Simulation summary

CO loss from adsorbed Ir(hfac)(CO)2, Ir(hfac)(CO)2* → Ir(hfac)(CO)* + CO*, on Ir(111) at an O precoverage of 5.0 nm⁻², 1.61 nm² cell, hfac: hexafluoroacetylacetonate
functional: RPBE//rev-vdW-DF2
transition-state energy relative to the adsorbed reactant: 0.34 eV
saddle-point energy with respect to the gaseous reactant: 0.16 eV
ΔEa,app (covered − clean), with gas-phase reference states: 0.01 eV

an isolated pair of neutral La and Re atoms, lowest electronic state found, relative to the separate atoms
functional: scalar-relativistic MP2
remark: not checked against measurements; less sure, as one determinant describes the pair poorly
interatomic potential energy U(r) at r = 1 Å: 312.2 eV

elementary step AlH(CH3)2* → AlH(CH3)* + CH3* on IrAl(110) (Al/Ir termination) precovered with 7.8 CH3 per nm², periodic surface cell of 1.02 square nanometres
functional: harmonic transition-state theory on optB88-vdW//rev-vdW-DF2
remark: the same calculation in rev-vdW-DF2 missed its lab check on clean surfaces' barriers; the surface itself rearranges; the layer rearranges into a higher form than its reference, and a lower one may exist; the saddle has no imaginary mode on a rigid slab
log10 of the site-normalized backward rate constant in s⁻¹ at unit coverages, 300 °C: 3.6

amorphous In-Ga oxide (In:Ga = 1:2), O atom (of those within 4 Å) whose 1s level changes most at an O vacancy holding two H (charge 0)
functional: HSE06 ΔSCF on r2SCAN geometries
remark: not checked against measurements; a learned potential made the glass; some sites include a lasting rearrangement of the glass
avg. ΔBE(O 1s) (8 sites, vs. mean O BE of the defect-free film): -0.25 eV
O 1s core-level binding energy shift relative to the O average in the defect-free film (minimum over 8 sites): -0.99 eV
O 1s binding energy minus its mean over O atoms in the defect-free film, highest of 8 sites: 0.60 eV
1σ spread of the O 1s core-level binding-energy shift over 8 sites: 0.49 eV

monoclinic HfO2, vacancy on the O sublattice adjacent to a S atom occupying an O lattice site, charge +1, spin 1/2, on the O site with 3 Hf at a mean 2.08 Å and the O site with 3 Hf at a mean 2.08 Å, about C1 symmetry, nucleus: S with 4 Hf at 2.37 to 2.94 Å, part of the defect, 3.82 Å from the atom with the most spin
functional: HSE06
remark: the isotropic part lacks core polarization
smallest-magnitude principal value of the ³³S hyperfine tensor: 31.6 MHz
principal component of A(³³S) with the second-largest magnitude: 31.8 MHz
³³S A-tensor eigenvalue with the largest absolute value: 40.7 MHz

interstitial H in amorphous In-Ga-Zn oxide (In:Ga:Zn = 4:2:3), 168-atom sample no. 5
functional: DD-PBE0 + transition-state theory with r2SCAN prefactors
remark: a learned potential made the glass; the activation energy is too high, to judge by measurements
log10 of the Arrhenius prefactor of the diffusivity in cm²/s for charge +1 between 100 and 400 °C: -0.4

dangling bond on a Ge atom back-bonded to three Ge atoms, with H added, near the interface between GeO2 and Ge(001), z = 1.5 Å into Ge, with z = 0 at interface 2
functional: HSE06
remark: one site in one model; a lower structure may be missing; not checked against measurements
binding energy (positive = bound) relative to interstitial H located 6.3 Å into the Ge, with the Fermi level at the Ge valence band maximum: 2.08 eV
H binding energy referenced to an interstitial site 6.3 Å inside the Ge (Fermi level at the center of the Ge bandgap, positive if favorable): 2.10 eV
energy cost of moving the bound H to an interstitial site 6.3 Å into the Ge when the Fermi level lies at the Ge conduction band minimum (CBM): 1.43 eV

reaction AlH3(N(CH3)3)* → AlH3* + N(CH3)3* on Al/Ni-terminated NiAl(110) precovered with 1.2 iPr-amd per nm², 1.64 nm² cell, iPr-amd: N,N'-diisopropylacetamidinate
functional: harmonic transition-state theory on RPBE//rev-vdW-DF2
remark: only an estimate, as no saddle converged; may be too fast, as any rise to the separated fragments isn't counted
log10(k1/s⁻¹), forward step, T = 200 °C: 8.5
log10(k1/s⁻¹), forward step, T = 300 °C: 9.5
log10(k1/s⁻¹), forward step, T = 400 °C: 10.2
log10 γ (reaction probability per gas-phase collision with the surface, no blocking by the layer, 300 °C): -6.2

α-cristobalite SiO2(101) surface with 4.9 Cl atoms per nm², Cl atom (in CH3AlCl; bonded to Al) of reacted AlMe2Cl (split into CH3AlCl2 (with Cl from the slab, on Cl) and CH3 (on Si)), adsorption density 0.61 nm⁻²
functional: HSE06 ΔSCF on r2SCAN+rVV10 geometries
remark: not checked against measurements; other products may be lower
EB(Cl 2p3/2) minus EB of Cl bonded to Al in gaseous AlMe2Cl: -0.65 eV

monoclinic O2Zr in P21/c, Ti atom occupying a Zr lattice site adjacent to a Hf atom occupying a Zr lattice site, charge -1, spin 1/2, about C1 symmetry, nucleus: O with 2 Zr at 2.04 to 2.06 Å and 1 Ti at 2.06 Å, 2.06 Å from the atom with the most spin
functional: r2SCAN on HSE06 geometries
remark: in a test radical the isotropic part was over 25% off the all-electron value
¹⁷O A_iso: 2.79 MHz
¹⁷O dipolar hyperfine coupling T (A∥ = a_iso + 2T): -1.19 MHz

breaking of the Si-O bond in a cluster model of SiO2, Si(OH)F2-OSiH3, on reaction with OH⁻ in the aqueous phase, etchant at 1 mol/L, no additional explicit waters, associative path
functional: r2SCAN-D4/SMD//B3LYP-D4
remark: this method missed its lab check; with so few waters the barrier may be far off
activation free energy at 25 °C (largest rise from the reactants or any earlier minimum): 69.9 kJ/mol
log10 of the reaction rate per bond in 1/s from the Eyring equation at 25 °C with 1 M etchant: 0.6

BaTiO3 (perovskite, 8 f.u. cell, 6 Pb in place of Ba), one special quasirandom structure relaxed to zero stress, space group P4mm, pseudocubic a ≤ b ≤ c
functional: PBEsol
remark: the same calculation in PBEsol on the r2SCAN+rVV10 structure missed its lab check
optical dielectric constant ε_opt (E ∥ a): 7.06
ε∞ along b: 7.06
ε^∞_cc: 6.43

the gas-phase ligand exchange MoH3Cl2 + SiH4 → MoH4Cl + SiH3Cl
functional: PW6B95-D3(BJ)//ωB97X-D3(BJ)
remark: not checked against measurements; the saddle lies below the separated products; a lower saddle may exist
ΔH‡ (298 K, doublet path, vs. separated reactants): 57.7 kJ/mol

additional titanium atom in the amorphous In2O3 matrix, net charge +4, mean of per-cell minimum-energy sites
functional: r2SCAN
remark: this method missed its lab check; a learned potential made the glass
shortest interatomic distance from Ti: 1.81 Å

Si2H6(ads) → SiH3SiH2(ads) + H(ads) on Si-terminated NiSi2(111), CH2CHCH2-precovered at 5.2 nm⁻², periodic surface cell of 1.15 square nanometres
functional: harmonic transition-state theory on RPBE//rev-vdW-DF2
remark: the surface itself rearranges; the layer rearranges into a higher form than its reference, and a lower one may exist; the layer has a lower arrangement that the search missed; counts from the reactant's rearranged layer; the search may have missed a lower arrangement of the layer
log10 of the site-normalized backward rate constant in s⁻¹ at unit coverages, 300 °C: 1.1

sphalerite SeZn, Ge atom occupying a Zn lattice site, net charge +2 e
functional: r2SCAN
remark: such values missed their lab check, which had only other elements
ΔEB(Se 3d) relative to the perfect crystal (initial state, mean of 4 atoms 2.4 Å from the defect centre): 1.51 eV
ΔEB(Zn 2p) relative to the perfect crystal (initial state, mean of 11 atoms 4.1 Å from the defect centre): 0.76 eV

a-In-Zn-O (cation ratio In:Zn = 1:2), O atom (bonded to 2 In and 2 Zn at 1.92 to 2.25 Å), melt-quench model no. 6, without defects
functional: r2SCAN
remark: such values missed their lab check; a learned potential made the glass; the sign means little, as η is near 1
¹⁷O NMR quadrupolar coupling parameter C_Q: 1.52 MHz
quadrupolar asymmetry: 0.93

a-In–Ga–Zn–O with cation ratio In:Ga:Zn = 1:3:2, O atom (bonded to 2 Ga and 1 Zn; 3.95 Å from the defect) at an O vacancy with one H 3.8 Å away (charge -1; as H on metal; the missing O was bonded to 3 Ga; the metals nearest to the vacant site are Ga at 1.4 Å, In at 2.1 Å, Zn at 2.4 Å, Ga at 3.3 Å and Ga at 3.4 Å)
functional: LAK on r2SCAN geometries
remark: such values missed their lab check; a learned potential made the glass; metals trap two of the electrons, and in HSE06 such forms are almost never as stable as charge +1
¹⁷O NMR quadrupolar coupling parameter C_Q: 4.46 MHz

non-polar orthorhombic (Pbcn) Hf0.5Zr0.5O2 with Zn on 6.25% of the cation sites and W on 6.25% of the cation sites, stress-free, one quasi-random Hf14Zr14Zn2W2O64 cell
functional: r2SCAN+rVV10
effective number of nearest neighbors of W: 5.6
average bond length of W: 1.908 Å
effective number of nearest neighbors of O: 2.8
average bond length of O: 2.063 Å

reaction Si3H8* + F* → SiH3SiH2SiH2* + HF* on Si-terminated MnP-type RhSi(011) (axes b < a < c) precovered with 10.1 F per nm², periodic surface cell of 1.58 square nanometres
functional: r2SCAN+rVV10//rev-vdW-DF2
remark: the same calculation in rev-vdW-DF2 missed its lab check on clean surfaces' barriers; the layer has a lower arrangement that the search missed; the surface itself rearranges; the layer rearranges into a lower form than its reference; may include a further rebuilding of the surface; only an estimate, as no saddle converged; it binds differently on the clean surface; the clean surface's value is doubtful
ΔEa,app (covered − clean), with gas-phase reference states: 1.82 eV

wurtzite GaN in P63mc, Ga self-interstitial adjacent to an In atom occupying a Ga lattice site, charge +3, atom: Ga with 4 N at 1.93 to 2.31 Å and 6 Ga at 2.38 to 2.63 Å, part of the defect
functional: r2SCAN ΔSCF
remark: such values missed their lab check, which had only other elements
Ga 2p BE shift vs. pristine crystal: 2.70 eV
initial-state term of ΔEB(Ga 2p) (defective minus perfect crystal): 2.99 eV
final-state contribution to the Ga 2p core-level shift relative to the perfect crystal: -0.29 eV

CuAu-I ordered InGaAs2 in P-4m2, Ag on Ga's site, In and Ga in alternate (001) planes (the real alloy is mostly random), charge 0
functional: r2SCAN
remark: the ground state's spin is unsure
average Bader charge of 3 As atoms 2.6 Å from the defect center (lower-valued of 2 types at that distance): -0.58 e
net Bader charge of one arsenic atom located 2.6 Å from the center of the defect, for the higher-valued of 2 kinds of site there: -0.54 e
In Bader charge averaged over 6 atoms located 4.1 Å from the center of the defect: 0.70 e
In Bader charge averaged over 2 atoms located 4.2 Å from the center of the defect: 0.70 e
Bader charge on a single Ga atom at 4.2 Å from the defect centre: 0.67 e
Ga Bader charge averaged over 3 atoms located 4.3 Å from the center of the defect: 0.67 e

InGaZnO4 (amorphous, quench rate = 3 K/ps), O atom (neighbours Ga at 1.85 Å (which has 5 O), Zn at 2.15 Å (4 O), In at 2.23 Å (6 O), In at 2.25 Å (5 O); 2.44 Å from the defect) at an O vacancy (charge +2; the missing O was bonded to 2 In and 1 Ga; nearest metals Ga at 2.3 Å, In at 2.5 Å, Zn at 2.6 Å, In at 2.9 Å and Zn at 3.2 Å)
functional: LAK ΔSCF on r2SCAN geometries
remark: not checked against measurements; a learned potential made the glass; includes a lasting rearrangement of the glass; without the cell's charged background, about 0.2 eV higher per unit of positive charge
O 1s XPS binding energy shift vs. the mean over O atoms in the defect-free film: 0.37 eV

gaseous MoClBr3, name: tribromochloromolybdenum
functional: G0W0@ωB97X-D3(BJ)//ωB97X-D3(BJ)
remark: not checked against measurements
binding energy of occupied level 13, counted from the highest, with levels of like energy grouped: 25.2 eV

surface reaction Al(N(CH3)2)3F(ads) → Al(N(CH3)2)3(ads) + F(ads) on RuAl(110) with mixed Al/Ru termination
functional: r2SCAN+rVV10//rev-vdW-DF2
remark: the same calculation in rev-vdW-DF2 missed its lab check; a much lower path may exist; the slab's lower magnetic state isn't used
transition-state energy relative to the adsorbed reactant: 1.23 eV

a-In-Zn-O (cation ratio In:Zn = 1:1), O atom (bonded to 2 In and 2 Zn at 2.04 to 2.22 Å), melt-quench model no. 5, without defects
functional: r2SCAN
remark: such values missed their lab check; a learned potential made the glass
¹⁷O NMR quadrupolar coupling parameter C_Q: 1.73 MHz
quadrupolar asymmetry: 0.35

the aqueous cleavage of the Si-H bond of SiH(SiH3)2-H (a cluster model of silicon) by F⁻, 6 further explicit waters, etchant at 1 mol/L, associative path
functional: ωB97M-V/SMD//B3LYP-D4
remark: this method missed its lab check; the change with temperature is unreliable
activation free energy at 80 °C (largest rise from the reactants or any earlier minimum): 116.7 kJ/mol
log10 of the reaction rate per bond in 1/s from the Eyring equation at 80 °C with 1 M etchant: -4.4

Σ7 (41-50)[0001] symmetric tilt grain boundary in hcp Zr
functional: PBEsol + Landauer transport
remark: the same calculation in r2SCAN missed its lab check; may include another fault beside the boundary; a lower structure may exist; may depend on the cell's size; the boundary changed form in its last relaxation
resistance-area product: 2.48 fΩ m²
average reflection probability R: 56.0 %
ballistic Landauer conductance per unit area: 0.2253 ×10¹⁵ S/m²

H-covered Ru(0001) (θ = 1 ML, fcc sites), Si atom (bonded to 3 O and C) of intact adsorbed (3-aminopropyl)triethoxysilane, adsorption density 0.63 nm⁻²
functional: r2SCAN ΔSCF on r2SCAN+rVV10 geometries
remark: not checked against measurements; at best metastable, as a reacted form is lower; the hole is probably overscreened in this small cell
core-level Si 2p3/2 binding-energy shift (relative to Si bonded to 3 O and C in gaseous APTES, after adding the adsorbate-free surface's work function): 0.08 eV
final-state (screening) part of the Si 2p3/2 shift (relative to Si bonded to 3 O and C in gaseous APTES, after adding the adsorbate-free surface's work function): -1.07 eV

the reactant complex of the gas-phase abstraction AlF3 + GeH3 → AlF2 + GeH3F, doublet
functional: ωB97X-D3(BJ)
r_Al–F (bond cleaved in the reaction): 1.65 Å
MBO of the Al–F bond that breaks in the reaction: 1.09
Ge–F distance (bond formed in the reaction): 3.37 Å
Ge-F MBO (bond formed on reaction): 0.00

uncovered (110) surface of SnO2 with the rutile structure, ordered monolayer of the phosphonic acid C11H26NO3P (R-PO(OH)2 → RPO3H* + H*, R = 11-aminoundecyl, H* on a surface anion), coverage 4.66 molecules nm⁻², 2 per surface cell
functional: optB88-vdW on rev-vdW-DF2 geometries
remark: not checked against measurements; sensitive to the slab's thickness; not every molecule is bonded to the surface; a proton has passed between the heads, so the equation gives their average form
ΔE_rxn per molecule (vs uncoated surface + gas, negative if favourable): -4.05 eV

transition state of the gas-phase abstraction Ir(EtCp)(CO)2 + OH → Ir(cyclo[C(CHCH3)CHCHCHCH])(CO)2 + H2O, doublet reaction channel
functional: ωB97X-D3(BJ)
magnitude of ν_imag: 727 cm-1
Hirshfeld charge of the first reactant fragment: 0.14 e
net unpaired spin population on the atoms from the first reactant: 0.33